Computed values

Formula, System, Functional, Remark, Result
amorphous indium-gallium oxide (1:1 In:Ga), "In atom (bonded to 5 O at 2.01 to 2.51 Å), quenched, defect-free, sample ID 6", r²SCAN, "such values missed their lab check, which had only other elements; a learned potential made the glass", quadrupole coupling C_Q of ¹¹⁵In -251 MHz; field-gradient asymmetry η 0.70
amorphous InGaZnO4 of low density (5.53 g/cm³), "In atom (with a share of the trapped electrons; neighbours O at 2.12, 2.14, 2.15 and 2.22 Å; nearest metal In at 2.81 Å; 2.49 Å from the defect) at an O vacancy holding one H (charge -1; as H on metal; the missing O was bonded to 3 In and 1 Zn; nearest metals Zn at 2.1 Å, In at 2.3 Å, In at 2.5 Å, In at 2.5 Å and In at 2.8 Å)", LAK on r²SCAN geometries, "such values missed their lab check, which had only other elements; a learned potential made the glass; it may ionize in a larger cell; metals trap two of the electrons, and in HSE06 such forms are almost never as stable as charge +1", quadrupole coupling C_Q of ¹¹⁵In 285 MHz; field-gradient asymmetry η 0.53
a-In–Ga–Zn–O with cation ratio In:Ga:Zn = 4:1:1, "In atom (bonded to 5 O; 2.87 Å from the defect) at interstitial H (charge +1; as a hydroxyl; nearest metals Zn at 2.4 Å, Ga at 2.5 Å, In at 2.6 Å, In at 2.8 Å and In at 2.9 Å)", r²SCAN, "such values missed their lab check, which had only other elements; a learned potential made the glass", quadrupole coupling C_Q of ¹¹⁵In 104 MHz; field-gradient asymmetry η 0.66
amorphous In-Ga-Zn oxide (In:Ga:Zn = 10:1:1), "In atom (bonded to 6 O at 2.06 to 2.29 Å) (the higher in coupling of 2 such), defect-free, quenched sample 5", r²SCAN, "such values missed their lab check, which had only other elements; a learned potential made the glass", quadrupole coupling C_Q of ¹¹⁵In 181 MHz; field-gradient asymmetry η 0.67
a-In–Ga–Zn–O with cation ratio In:Ga:Zn = 3:2:1, "In atom (bonded to 5 O; 2.99 Å from the defect) at interstitial H (charge +1; as a hydroxyl; nearest metals Ga at 2.2 Å, Ga at 2.4 Å, Zn at 2.5 Å, In at 3.0 Å and In at 3.0 Å)", LAK on r²SCAN geometries, "such values missed their lab check, which had only other elements; a learned potential made the glass", quadrupole coupling C_Q of ¹¹⁵In 254 MHz
non-crystalline In2O3, "In atom (bonded to 5 O; 3.13 Å from the defect) at interstitial H (charge -1; as H on metal; nearest metals In at 1.8 Å, In at 2.0 Å, In at 2.9 Å, In at 3.1 Å and In at 3.1 Å)", HSE06 on r²SCAN geometries, "such values missed their lab check, which had only other elements; a learned potential made the glass; usually not the lowest form at this charge; includes a lasting rearrangement of the glass", quadrupole coupling C_Q of ¹¹⁵In 206 MHz
amorphous indium-gallium oxide (3:1 In:Ga), "In atom (bonded to 5 O at 2.02 to 2.24 Å), quenched, defect-free, sample ID 6", r²SCAN, "such values missed their lab check, which had only other elements; a learned potential made the glass", quadrupole coupling C_Q of ¹¹⁵In 307 MHz; field-gradient asymmetry η 0.60
a-In–Ga–Zn–O with cation ratio In:Ga:Zn = 1:4:1, "In atom (bonded to 5 O at 2.06 to 2.20 Å), quenched, defect-free, sample ID 3", r²SCAN, "such values missed their lab check, which had only other elements; a learned potential made the glass", quadrupole coupling C_Q of ¹¹⁵In 294 MHz; field-gradient asymmetry η 0.58